Simulation summary

r2SCAN+rVV10 gives the reaction N-H* + TaCl5 → N-TaCl4* + HCl on amorphous Si3N4 with 4.3 NH2 and 4.3 NH per nm² (1.16 nm² cell) (remark: its edge-sharing tetrahedra may be unusually reactive; one patch of a glass that a learned potential made; the slab has a lower form) a newly formed Ta-N bond length in the product of 1.97 angstrom.

r2SCAN+rVV10 gives (Y,Ce):ZrO2, tetragonal P42/nmc, 12.5% Y plus 6.25% Ce cation-site substitution with compensating vacancies on 3.12% of O sites (σ = 0, single SQS configuration, Zr26Y4Ce2O62) a short lattice constant of the pseudocubic cell of 5.141 angstrom, a second-longest pseudocubic lattice parameter of 5.158 angstrom and a long-axis lattice parameter of the pseudocubic cell of 5.180 angstrom.